DFT results

Formula	Space group	Case	Functional	Directionally averaged tensile surface stress [N/m]
Hf(SeO$_{3}$)$_{2}$ (001)	P2$_{1}$/c	Se (out of SeO) termination above O, O (out of SeO) and O	r2SCAN	0.0
MgCu4Sn	F-43m	(110) surface, ending in half a plane of Cu over MgCu2Sn	r2SCAN	0.9
InNi2Nd	Pmma	(001) surface, In-terminated, with Nd beneath	r2SCAN	0.6
NbTe$_{4}$ (110)	P4/ncc	2 Te termination above Te	r2SCAN+rVV10	-0.2
InS	Pnnm	(010) surface, ending in S over In	r2SCAN	0.8
ErRhSn (10$\bar{1}$0)	P$\bar{6}$2m	half a plane of ErRhSn termination above Sn	r2SCAN	1.0
EuAuSb	P63/mmc	(10-10) surface, ending in half a plane of Eu over AuSb	r2SCAN+rVV10	-0.1
L21 Co$_{2}$MnGa (111)	-	half a plane of Mn termination above Co	r2SCAN	-0.2
CaCd2P2	P-3m1	(10-11) surface, ending in Cd over P	r2SCAN	0.7
ZrGa$_{2}$ (010)	Cmmm	Ga termination above Zr	r2SCAN	2.0
TaVO$_{4}$ (001)	P2$_{1}$/c	2 O termination above TaV	r2SCAN+U	1.1
Ca$_{5}$As$_{3}$ (10$\bar{1}$1)	P6$_{3}$/mcm	half a plane of Ca termination above As	r2SCAN+rVV10	0.0
Zr$_{7}$P$_{4}$ (100)	C2/m	Zr termination above Zr and ZrP	r2SCAN	2.9
Co$_{2}$N (100)	Pnnm	half a plane of N termination above Co	r2SCAN	1.3
V$_{2}$C (001)	Pnma	V termination above half a plane of V and C	r2SCAN	1.2
SrCa$_{2}$P$_{2}$ (10$\bar{1}$1)	P$\bar{3}$m1	Ca termination above P	r2SCAN+rVV10	1.0
WAs$_{2}$ (001)	C2/m	As termination above W	r2SCAN	2.0
RbVP$_{2}$S$_{7}$ (001)	C2	half a plane of Rb termination above S	r2SCAN+rVV10	-0.1
TaNb$_{4}$Se$_{2}$S$_{2}$ (20$\bar{1}$)	C2/m	NbS termination above Se	r2SCAN	-1.1
C$_{2}$H$_{10}$CdCl$_{4}$N$_{2}$ (010)	P2$_{1}$/c	HCl termination above H	r2SCAN+rVV10	0.2
Rh2WO6	P42/mnm	(110) surface, ending in O (out of 3 O) over 2 O (out of 3 O) and Rh4W2O6	r2SCAN	1.0
PaN (100)	Fm$\bar{3}$m	PaN termination above PaN	r2SCAN	4.2
YBi$_{2}$Cu$_{2}$O$_{4}$Se$_{2}$ (101)	I4/mmm	O termination above Bi	r2SCAN	0.5
V2W5	C2/m	(31-1) surface, ending in V2W5 over V2W5	r2SCAN	4.5
YP$_{5}$ (10$\bar{1}$)	P2$_{1}$/m	2 P termination above YP$_{2}$	r2SCAN	0.4
Nb$_{3}$B$_{2}$ (100)	P4/mbm	Nb termination above B	r2SCAN	2.2
Cr3Si-type Mo$_{3}$Sn (110)	-	half a plane of Sn termination above Mo	r2SCAN	4.7
Ba3Ge5	Cmcm	(111) surface, ending in Ba over Ba and BaGe2	r2SCAN	0.3
La3Al11	Immm	(123) surface, ending in 2 Al over Al	r2SCAN	0.5
ScNiSi	Pnma	(001) surface, ending in Sc over Si	r2SCAN	1.4
LaRhIn$_{2}$ (001)	Cmcm	In termination above LaRh	r2SCAN	0.8
Ce$_{5}$AgSn$_{3}$ (0001)	P6$_{3}$/mcm	half a plane of Ce$_{2}$Ag termination above Ce$_{3}$Sn$_{3}$	r2SCAN	0.5